DFT results

HSE06 run on BeCN2 (I-42d, tetragonal), V_N finished: transition level above valence band (+1/0) = 4.25 eV, transition level below conduction band (+1/0) = 1.55 eV
r2SCAN with HSE06 band edges run on ilmenite-type ZnSnO3 (R-3, rhombohedral), V_Sn (remark: further charges may be stable) finished: transition level above valence band (+1/0) = 1.77 eV, transition level below conduction band (+1/0) = 1.59 eV, transition level above valence band (0/-2) = 2.18 eV, transition level below conduction band (0/-2) = 1.17 eV, transition level above valence band (-2/-3) = 2.40 eV, transition level below conduction band (-2/-3) = 0.96 eV
r2SCAN with HSE06 band edges run on Y(SeO3)F (P21/m, monoclinic), Cr_Y finished: transition level above valence band (-1/-2) = 4.43 eV, transition level below conduction band (-1/-2) = 1.07 eV
DD-RSH-CAM run on CaZrGeO5 (P-1, triclinic), N_O, on the 2i (0.31, 0.89, 0.63) site (remark: further charges may be stable) finished: transition level above valence band (0/-1) = 3.60 eV, transition level below conduction band (0/-1) = 3.72 eV
r2SCAN+rVV10 with HSE06 band edges run on CaAl2Si2-type BaCd2As2 (P-3m1, trigonal), La_Ba finished: transition level above valence band (+1/0) = 0.98 eV, transition level below conduction band (+1/0) = 0.01 eV
HSE06 run on Al4SbAs3 (P-43m), Si on Al's site finished: transition level above valence band (+1/0) = 1.33 eV, transition level below conduction band (+1/0) = 0.03 eV
r2SCAN+rVV10 with HSE06 band edges run on Cd4Te3Se (P-43m, cubic), F_Se finished: transition level above valence band (+1/-1) = 1.24 eV, transition level below conduction band (+1/-1) = 0.20 eV
HSE06 run on cubic Y2O3 (Ia-3, cubic), Hf_Y–N_O center (remark: Hf_Y–N_O(+5) may not be converged) finished: transition level above valence band (+5/+3) = 0.99 eV, transition level below conduction band (+5/+3) = 4.66 eV
r2SCAN with HSE06 band edges run on Cu3In2GaSe6 (C2), In vacancy, site 2a at 0 0.5 0 (remark: further charges may be stable) finished: transition level above valence band (+1/-1) = 0.06 eV, transition level below conduction band (+1/-1) = 0.89 eV, transition level above valence band (-1/-2) = 0.31 eV, transition level below conduction band (-1/-2) = 0.65 eV, transition level above valence band (-2/-3) = 0.59 eV, transition level below conduction band (-2/-3) = 0.36 eV
PBE0 run on C-type Sc2O3, V_Sc–H_i center (remark: the host may rearrange around v_Sc–H_i(+2); the host may rearrange around v_Sc–H_i(+1)) finished: transition level above valence band (+2/+1) = 1.02 eV
r2SCAN+rVV10 with HSE06 band edges run on Te4O9 (R-3, rhombohedral), C_O, 18f (0.03, 0.77, 0.55) (remark: further charges may be stable) finished: transition level above valence band (+4/+3) = 1.94 eV, transition level below conduction band (+4/+3) = 1.63 eV, transition level above valence band (+3/+2) = 2.19 eV, transition level below conduction band (+3/+2) = 1.38 eV, transition level above valence band (+2/+1) = 2.33 eV, transition level below conduction band (+2/+1) = 1.24 eV
HSE06 run on Lu2WO6 (P212121), O vacancy, site 4a at 0.09 0.84 0.03 (remark: further charges may be stable) finished: transition level above valence band (+2/0) = 3.90 eV, transition level below conduction band (+2/0) = 1.06 eV, transition level above valence band (0/-1) = 4.58 eV, transition level below conduction band (0/-1) = 0.38 eV
HSE06 run on KCuS (Pnma), interstitial S (remark: further charges may be stable) finished: transition level above valence band (0/-1) = 1.41 eV, transition level below conduction band (0/-1) = 1.53 eV, transition level above valence band (-1/-2) = 2.51 eV, transition level below conduction band (-1/-2) = 0.43 eV
HSE06 run on NbS3 (P21/c, monoclinic), As_S, on the 4e position, fractional coordinates 0.13, 0.07, 0.92 finished: transition level above valence band (+1/0) = 0.41 eV, transition level below conduction band (+1/0) = 0.69 eV, transition level above valence band (0/-1) = 0.93 eV, transition level below conduction band (0/-1) = 0.16 eV
r2SCAN with HSE06 band edges run on La2Hf2O7 pyrochlore, Hf_i (remark: further charges may be stable) finished: transition level above valence band (+4/+3) = 4.07 eV, transition level below conduction band (+4/+3) = 1.91 eV, transition level above valence band (+3/+2) = 4.10 eV, transition level below conduction band (+3/+2) = 1.88 eV, transition level above valence band (+2/-2) = 4.79 eV, transition level below conduction band (+2/-2) = 1.19 eV
HSE06 run on Ba3(BO3)P (P63/mmc, hexagonal), K_Ba, Wyckoff position 4f (1/3, 2/3, 0.6) (remark: further charges may be stable) finished: transition level above valence band (0/-1) = 0.05 eV, transition level below conduction band (0/-1) = 2.22 eV